First-principles data

transition-state theory on rev-vdW-DF2//r²SCAN+rVV10 (no better than guessing on published processes) predicts that the initial uptake of TiI4 with no inhibitor on bare TiN(100) surface versus an amorphous SiO2 surface with 4.1 OH per nm² (p_precursor = 10 Pa) (remark: this method missed its lab check on sticking probabilities; first steps on ideal surfaces, not a film's selectivity; one patch of a glass that a learned potential made; the slab has a lower form; this approach missed its lab check on selectivity; uptake on SiO2 may be too low; uptake on TiN(100) may be too high) has a log10(rate on TiN(100) / rate on SiO2) at 250 °C of 3.2, a log10(rate on TiN(100) / rate on SiO2) at 400 °C of 3.8 and a log10(rate on TiN(100) / rate on SiO2) at 550 °C of 4.1.